Simulation summary

Fe-Co-Ni compound FeCo2Ni [P4/mmm], -1% (100) biaxial strain by revTPSS => density of electronic states g(E) within roughly 0.2 eV on either side of the Fermi level 0.809 states/eV per atom, Fermi velocity averaged over the Fermi surface 3.403 10⁵ m/s, spin polarisation near the Fermi level -62.16 %, largest on-site spin moment 2.637 μB
PTaO4 [Cmmm], +3% [010] uniaxial strain, lateral dimensions fixed by GGA-PBEsol => E_strained − E_unstrained 18.88 meV atom⁻¹, σ (uniaxial, tension positive) 20.63 GPa
RbKCd2F6 (rubidium potassium cadmium fluoride) [Fm-3m] by GGA-PBE (remark: doubtful) => harmonic average of the effective mass of holes over crystal directions 0.960 mₑ
In5Ga2P4As3 [R3m] by GFN1-xTB (tight binding) => Voigt–Reuss–Hill shear modulus 20.58 GPa, Hill-averaged Young's modulus 55.68 GPa, second-order elastic constant C11 92.06 GPa, second-order elastic constant C12 46.33 GPa, second-order elastic constant C13 44.13 GPa, second-order elastic constant C33 115.9 GPa
Cr3Ag4CdO8 (chromium silver cadmium oxide) [R-3m] by PBE+U => E_form -1.32 eV atom⁻¹
Ba3PBi [P-6m2] by GGA-PBE => E_form -0.80 eV atom⁻¹
scandium aluminate [R32] by GLLB-SC (remark: doubtful) => electron effective mass 1.06 mₑ
Sr2TiTaO6 (strontium titanium tantalum oxide) [P4/mmm] by SevenNet-0 (machine-learned potential) => E_form -3.08 eV atom⁻¹
cobalt monosilicide [P6_3/mmc] by PET-OMat-S (machine-learned potential) => average volume per atom 14.9 Å^3/atom
antimony [R-3m] by vdW-DF (remark: doubtful) => density of electronic states g(E) within roughly 0.4 eV on either side of the Fermi level 0.476 states/eV per atom, energy relative to the R-3m phase 4.97 meV atom⁻¹
Nb3AlC2 [P63/mmc] by GGA-PBE => average volume per atom 13.6 Å^3/atom
Mg-Hf-Ag-Tl compound MgHfAgTl [F-43m] by PET-OMat-S (machine-learned potential) => average volume per atom 20.9 Å^3/atom